- orthorhombic C1 Fe2 P1 Y1 (No. 63): DFT (r2SCAN) C11 265 GPa, C12 90.3 GPa, C13 84.8 GPa, C22 272 GPa, C23 43.3 GPa, C33 253 GPa
- monoclinic Hf1 Mn9 Mo2 (No. 8): DFT (r2SCAN) plasma frequency ω<sub>p</sub> 1.71 eV, rms Fermi velocity ⟨v_F²⟩^(1/2) 1.47 ×10⁵ m/s, interconnect figure of merit ρλ 27.2 ×10⁻¹⁶ Ω m², ħω_p,min 1.32 eV, largest principal value of ω<sub>p</sub> 2.01 eV, product of bulk resistivity and mean free path (ρ<sub>0λ</sub>) along the optimal axis 20.5 ×10⁻¹⁶ Ω m²